Computed values

crystal & space group & system & method & remark & result \\
\hline
a parallel bilayer of CdCl2 on GaSe in AbbA CaB stacking & - & sites lettered from the bottom, anions in capitals, strained to a common lattice & HSE06 on r2SCAN+rVV10 geometries & not checked against measurements & valence band maximum relative to the vacuum above (at 0.21 of the way from Γ to K) -6.225 eV; share of the valence band maximum on layer 1 from the bottom 97 %; share of the valence band maximum on layer 2 from the bottom 3 %; conduction band minimum relative to the vacuum above (at Γ) -3.574 eV; share of the conduction band minimum on layer 1 from the bottom 58 %; share of the conduction band minimum on layer 2 from the bottom 42 % \\
stepped Pt(100) surface with a single Ni adatom at a close-packed step & - & - & DFT-PBEsol & the same calculation in r2SCAN+rVV10 missed its lab check on metal adatoms & adsorption energy at the step's foot, from the free atom (negative if bound) -5.272 eV \\
tetragonal SrTiO3 & I4/mcm & Au on Ti's site, net spin 1 μB at charge -2 and 0 μB at charge -3 & DD-r2SCAN & one charge is never the lowest (negative U); depends on the cell's size; may include a distortion of the host itself & mass-weighted displacement ΔQ between the charge states (-2/-3) 15.07 amu^½ Å; largest displacement of an atom between the charge states (-2/-3) 0.91 Å \\
cubic ZnTe & F-43m, cubic & tensile loading in the [110] direction, uniaxial stress state & DFT-PBEsol & - & true tensile stress (at 28.7% tensile strain) 7.51 GPa; true tensile stress (at 30% tensile strain) 7.34 GPa \\
grain-boundary diffusion of Mo along the (10-13)[1-210] symmetric tilt boundary of hcp Ru & - & - & DFT-r2SCAN & this method missed its lab check & activation energy including any defect formation (along [1-210]) 3.26 eV; activation energy including any defect formation (along [30-3-2]) 4.79 eV; activation energy in the easiest direction minus the bulk's -2.00 eV; activation energy in the easiest direction minus the bulk's, plus the segregation energy -2.27 eV \\
theta-Al2O3 & C2/m, monoclinic & substitutional N impurity at the O site adjacent to a substitutional N impurity at the O site, charge -1, spin 1/2, on the O site with 3 Al at a mean 1.79 Å and the O site with 3 Al at a mean 1.79 Å, about C2h symmetry, nucleus: Al with 1 N at 1.85 Å and 5 O at 1.90 to 2.05 Å, 1.85 Å from the atom with the most spin, mean of 2 alike & PBEsol on HSE06 geometries & this charge is never the stable one & quadrupole coupling eQVzz/h of ²⁷Al -11.0 MHz; net spin on the atom (in its Voronoi cell) 0.003 electrons \\
Si(100)-(2×1), with one Cl on each dimer atom & - & etch step FNO(g) → F (held as an anion, near the surface but with no covalent bond to it) + NO (near the surface, with no covalent bond to it), with none of the surface's bonds parted, where the NO is held as a cation (the first reaction of FNO near the Si-Si back bond of (*Si)2(*SiCl)SiCl), 1.18 nm² cell & transition-state theory on HSE06-D3(BJ)//r2SCAN+rVV10 & r2SCAN+rVV10 missed its lab check on barriers; a lower path may exist; another bond may react more easily; the saddle may be that of another motion & log10 of the rate of crossing the barrier in s⁻¹ (from the gas at 1 Torr, per free site, 25 °C) -0.5; log10 of the rate of crossing the barrier in s⁻¹ (from the gas at 1 Torr, per free site, 250 °C) 0.5; log10 of the rate of crossing the barrier in s⁻¹ (from the gas at 1 Torr, per free site, 600 °C) 1.2 \\
a-InGaZnO4 terminated by OH at an areal density of 6.9 nm⁻² & - & band of the Si-H stretch of SiH3 bonded to O (the 2nd highest in wavenumber of 3 such; one mode per cell) at the reacting site before the step O-H* + O-SiH3* → (O)2SiH2* + H2 (earlier: SiH3(NiPr2) binds at O-H and loses NiPr2 as HNiPr2), simulation cell of 1.2 nm² & r2SCAN+rVV10 & one small patch, and a learned potential made the glass & mean length of the stretching bonds 1.493 Å; Cartesian force constant between the bond's two atoms (along the bond) 15.6 eV/Å² \\
Sn replacing Ga near the interface of an amorphous Al2O3 layer on amorphous InGa3Zn2O8 & - & z = 0.7 Å into a-InGa3Zn2O8 (z = 0 at interface 1), bonding neighbors: 4 O & HISS & one site in one model; the glass itself may hold the carrier; includes a wider rearrangement of the stack; not converged with the cell's size; the same calculation in HSE06 missed its lab check & transition level above valence band of amorphous InGa3Zn2O8 (+1/-1) 3.49 eV \\
amorphous oxide of Ga and Zn in the atomic ratio 5:1 & - & Ga atom (bonded to 5 O; to 4 O without the defect; 2.45 Å from the defect) at interstitial H (charge +1; as a hydroxyl; nearest metals Ga at 2.4 Å, Ga at 2.4 Å, Ga at 2.5 Å, Ga at 2.9 Å and Zn at 3.1 Å) & HSE06 on r2SCAN geometries & such values missed their lab check; a learned potential made the glass & quadrupole coupling C_Q of ⁷¹Ga 19.5 MHz \\
free-standing (100) slab of polar orthorhombic (Pca21) HfO2 with 6 cation layers & - & c as the polar axis, uptake of 1 HCl per surface in a 25 Å² cell & LDA on r2SCAN+rVV10 geometries & not checked against measurements; the bare film is only metastable & energy change from the bare film (per HCl taken up, negative if favorable) -2.133 eV \\
SnCl2 + Al(C2H5)3 → Sn(C2H5)Cl + Al(C2H5)2Cl (gas-phase ligand exchange) & - & - & transition-state theory with Eckart tunneling on ωB97M-V//ωB97X-D3(BJ) & not checked against measurements; in ωB97M-V at 300 °C it's limited by collisions, so only an upper bound; overstated, as the saddle lies below the reactants & log10 of the rate constant in cm³ molecule⁻¹ s⁻¹ (100 °C, high-pressure limit) -9.6; log10 of the rate constant in cm³ molecule⁻¹ s⁻¹ (200 °C, high-pressure limit) -9.6; log10 of the rate constant in cm³ molecule⁻¹ s⁻¹ (300 °C, high-pressure limit) -9.8; log10 of the rate constant in cm³ molecule⁻¹ s⁻¹ (400 °C, high-pressure limit) -10.4 \\